Computed values

PBEsol gives tetragonal SnNi2Au2Sb (I4mm) a volume of 17 Å³/atom. PBEsol gives trigonal MgRaPH (P3m1) ((0001) plane strained biaxially by +1%, remaining dimensions unchanged) (remark: without LO-TO splitting) a highest zone-center phonon of 930 cm-1. SG4 predicts that monoclinic Tl3K2CsI6 (Cm) has an energy of mixing from KTlI2 and CsTlI2 in the R3m structure of 2.760 meV/atom. HSE06 gives orthorhombic In2La2O2Se3S (Pmc21) a lowest optical phonon at the zone centre (negative if imaginary) of -39.98 cm⁻¹.